Within HSE06, TiWO$_{5}$ (space group P4/nmm) is found to have an optical permittivity ε$_{opt}$ of 4.22, a minimum optical phonon frequency at q = 0 of 46 1/cm, a frequency of the highest optical mode at the Γ point (LO–TO splitting included) of 1055 1/cm, a zero-frequency birefringence of 2.73 and an ω$_{min}$ of the polar optical modes of 211 1/cm.

A (10$\bar{1}$2) slab of MgAs$_{2}$O$_{6}$ (space group P$\bar{3}$1m) was studied in r2SCAN, where its VBM depth below vacuum equals 7.7 eV.

Within r2SCAN+U, Reuss's bound at 300 K, Ag$_{4}$NiCo$_{2}$MnO$_{8}$ (space group P2/m) is found to have a r2SCAN+U Reuss bulk modulus B$_{R}$ at 300 K of 144.8 GPa.

Within r2SCAN, SrAlGeO$_{3}$(BO$_{3}$) (space group R$\bar{3}$) is found to have a crystallographic density D$_{x}$ of 4.26 g/cm^3 and an energy relative to competing phases of 39 meV per atom.

chalcopyrite BeSiAs$_{2}$ (space group I$\bar{4}$2d) was studied in r2SCANh, where its formation energy per atom equals -0.3 eV per atom.

Within r2SCAN, MgGeSe$_{3}$ (space group C2/m) is found to have a crystallographic density D$_{x}$ of 4.52 g/cm^3, an energy relative to competing phases of 106 meV per atom and an E$_{coh}$ of 3.32 eV per atom.

Cu$_{3}$Hg$_{2}$Ga$_{3}$Ge$_{4}$Te$_{16}$ (space group P$\bar{4}$) (temperature: 600, bands: hse06, carriers: electrons, doping: 19) was studied in AMSET without the carriers' screening of phonons (r2SCAN's bands fitted to HSE06's, with spin-orbit coupling), where its Seebeck coefficient calculated with AMSET at 600 K and an electron concentration of 10¹⁹ cm⁻³ equals -409 uV/K, its maximum n-type power factor at 600 K (AMSET) equals 15.5 μW/(cm K²), its maximum n-type power factor along the best axis at 600 K (AMSET) equals 20.6 μW/(cm K²), its best-to-worst-axis S²σ ratio at 600 K from AMSET, at the electron concentration that maximizes the best-axis S²σ equals 3.7 and its peak n-type ZT at 600 K with an assumed lattice thermal conductivity equals 0.69.

Within Boltzmann equation in PET-MAD, on a structure that the potential relaxed and DFT didn't, CaBeF$_{4}$ (space group I4$_{1}$/a) (temperature: 300) is found to have an off-diagonal fraction κ$_{OD}$/κ$_{L}$ at 300 K (phonon Boltzmann transport, MLFF) of 8.89 %, a four-phonon scattering fraction for heat-carrying phonons at 300 K (BTE, MLIP) of 7.4 %, a MLIP-BTE mean free path Λ$_{50}$ at 50% thermal conductivity accumulation at 300 K of 10.7 nm, a lattice contribution to the a-axis thermal conductivity at 300 K (MLFF + BTE) of 5.86 W m-1 K-1, a MLIP-based phonon thermal conductivity in the b direction at 300 K from Boltzmann transport theory of 5.86 W m-1 K-1 and a lattice thermal conductivity along [001] at 300 K obtained by solving the BTE with MLIP force constants of 3.72 W m-1 K-1.

Al$_{5}$SiAs$_{4}$ (space group I$\bar{4}$) was studied in r2SCAN, where its crystallographic density D$_{x}$ equals 3.33 g/cm^3, its energy relative to competing phases equals 126 meV per atom, its E$_{coh}$ equals 3.79 eV per atom and its D(E$_{F}$) equals 0.42 per eV per atom.

Within r2SCAN, the (010) surface of MgZnO2 (space group Pna21) is found to have a surface energy per unit area of 1.4 J/m^2.

Within r2SCAN+rVV10, a (0001) slab of Be$_{13}$SnTe$_{14}$ (space group P3m1) is found to have a surface energy per unit area of 0.3 J/m^2.

Within r2SCAN, B1 YN is found to have a bulk modulus K of 170 GPa.

Within r2SCAN, Sc3Al8Ge (space group Cmmm) (no spin) is found to have a modulus of elasticity in shear of 60.1 GPa and an elastic modulus of 148 GPa.

TlCu$_{3}$In$_{6}$SiTe$_{13}$ (space group R3) (temperature: 300) was studied in Boltzmann equation in PET-MAD, on a structure that the potential relaxed and DFT didn't, where its off-diagonal fraction κ$_{OD}$/κ$_{L}$ at 300 K (phonon Boltzmann transport, MLFF) equals 59.00 %, its four-phonon scattering fraction for heat-carrying phonons at 300 K (BTE, MLIP) equals 15.0 %, its MLIP-BTE mean free path Λ$_{50}$ at 50% thermal conductivity accumulation at 300 K equals 2.7 nm, its lattice contribution to the a-axis thermal conductivity at 300 K (MLFF + BTE) equals 0.20 W m-1 K-1, its MLIP-based phonon thermal conductivity in the b direction at 300 K from Boltzmann transport theory equals 0.20 W m-1 K-1 and its lattice thermal conductivity along [001] at 300 K obtained by solving the BTE with MLIP force constants equals 0.25 W m-1 K-1.

Fe$_{4}$CoNi (space group C2/m) was studied in r2SCAN, where its net magnetic moment μ equals 2.3 μB per atom.

Within G0W0@r2SCAN, with spin-orbit coupling where it matters, averaged at 300 K, over all directions, AgHg$_{2}$AlTe$_{4}$ (space group I$\bar{4}$2m) (start: r²SCAN, carriers: electrons) is found to have a G0W0 avg. electron mass m* of 0.07 m_0.

Within r2SCAN, PdGa2 (space group Fm-3m) is found to have a modulus of elasticity in shear of 19 GPa and an elastic modulus of 55 GPa.

MgInAlS4 (space group I-4) was studied in r2SCAN, where its cell volume per atom equals 24 A^3/atom.

Within r2SCAN+rVV10, Sb$_{3}$O$_{3}$(BO$_{3}$) (space group P2$_{1}$) is found to have a formation energy per atom of -1.7 eV per atom.

DyMg2Zn (space group F-43m) was studied in r2SCAN, where its bulk modulus K equals 53 GPa.

Within HSE06, BaHfTe$_{3}$ (space group Pnma) is found to have a calculated minimum direct energy gap of 0.35 eV.

Within HSE06, on the structure from r2SCANh, of the electrons alone, at long wavelengths, rutile TiO$_{2}$ (space group P4$_{2}$/mnm) is found to have a n (HSE06) of 2.456 and a HSE06 birefringence of 0.206. In the lab, it shows a refractive index of 2.903 (rutile, at 589 nm, higher of two principal indices) and a size of the birefringence of 0.287 (rutile, mean value).

Ga$_{3}$GeSbAs$_{2}$ (space group Imm2) was studied in r2SCAN+rVV10, where its crystallographic density D$_{x}$ equals 5.44 g/cm^3, its energy relative to competing phases equals 47 meV per atom and its E$_{coh}$ equals 3.42 eV per atom.

The (110) surface of CoRu3Ga4 (space group Im-3m) was studied in r2SCAN, where its surface energy per unit area equals 1.8 J/m^2.

Bi$_{2}$NiO$_{4}$ (space group P4/ncc) was studied in r2SCAN+U, where its bulk modulus K equals 71 GPa.

Within r2SCAN, CaScB$_{3}$O$_{7}$ (space group P2$_{1}$) is found to have a modulus of elasticity in shear of 125 GPa and an elastic modulus of 313 GPa.

SrZn$_{2}$F$_{6}$ (space group P$\bar{3}$1m) was studied in r2SCAN, where its lattice thermal conductivity along the most conductive direction at 300 K (BTE, r2SCAN) equals 3.63 W m-1 K-1.

Within r2SCAN, WMo$_{3}$Re$_{4}$ (space group Pm) is found to have a formation energy per atom of 0.0 eV per atom.

Nb3ZnH (space group P42/mmc) was studied in r2SCAN, where its formation energy per atom equals -0.1 eV per atom.

Pb$_{6}$Bi$_{4}$SnTe$_{11}$Se$_{2}$ (space group P$\bar{1}$) was studied in r2SCAN, where its cell volume per atom equals 36 A^3/atom.

InAl$_{2}$Sb$_{3}$ (space group P$\bar{4}$m2) was studied in r2SCAN+rVV10, where its modulus of elasticity in shear equals 28 GPa and its elastic modulus equals 72 GPa.

Within HSE06, ZnMn$_{2}$WN$_{4}$ (space group Pmn2$_{1}$) (temperature: 300) is found to have a relative weight of the four-phonon channel in the scattering of phonons that carry heat, from HSE06-based Boltzmann transport at 300 K of 7.7 % and a Λ$_{50}$ at 300 K (phonon BTE, HSE06) of 142.7 nm.